Simulation summary

| compound | theory | remark | reaction energy for separately adsorbed reactants and products [eV] |
|---|---|---|---|
| reaction H$_{2}$* + O* → OH* + H* on Mo(321) | optB88-vdW//rev-vdW-DF2 | not checked against measurements | -0.32 |
| surface reaction CH$_{3}$NCO_ads → CH$_{3}$N_ads + CO_ads over Ru(10-11) | RPBE//rev-vdW-DF2 | not checked against measurements | -1.29 |